Computed values

Q: What does GGA-PBEsol give for Fe3Co8Pd2 (C2/m)?
A: The average distance d_avg from Pd to the 12 nearest atoms is 2.555 Å.